Task: estimate the LDA result for Mo2NbTiO6 (No. 146).
Answer: density of states within about 0.2 eV of the Fermi energy 0.731 states/eV per atom, degree of spin polarisation around E_F -17.51 % and largest atomic spin magnetic moment 0.689 μ_B

Task: estimate the BLYP result for MnTiF6 (manganese hexafluorotitanate) (No. 2) (-2% biaxial strain in the (010) plane) (remark: doubtful).
Answer: harmonic average of the effective mass of holes over crystal directions 1.786 m_e

Q: What does HSE12s give for Y5AgSe8 (I-4) (+1.12% shear strain between [001] and [100])?
A: The absorption edge at α = 10 μm⁻¹ is 2.996 eV, the 589 nm reflectivity is 26.63 %, the 589 nm refractive index is 3.132, the extinction coefficient κ (λ = 589 nm) is 0.000, the 193 nm refractive index is 1.959 and the extinction coefficient κ (λ = 193 nm) is 2.004.

Task: estimate the PBEsol result for In5CuNi2 (No. 44) (at 12 GPa).
Answer: volume 16.9 A^3/atom